DD-PBE0 on r2SCAN geometries predicts that interstitial Cu in amorphous TeO2 (charge 0, mean over cells) (remark: not checked against measurements; a learned potential made the glass; charge or spin leaves the guest in some cells) has an Em for migration 10 Å away from the lowest-energy site of 1.21 eV.
HSE06 on r2SCAN geometries predicts that an extra La atom in amorphous fluorosilicate glass (SiOF) with 7% F (charge +1, mean over cells) (remark: not checked against measurements; the glass is a bond-switching model; charge or spin leaves the guest in some cells; a lower path may be missing) has an Em for migration 10 Å away from the lowest-energy site of 2.36 eV.
HSE06 on r2SCAN geometries gives interstitial Ba in amorphous Al2O3 (charge +2, mean over cells) (remark: not checked against measurements; a learned potential made the glass; a lower path may be missing) an Em for migration 10 Å away from the lowest-energy site of 5.41 eV.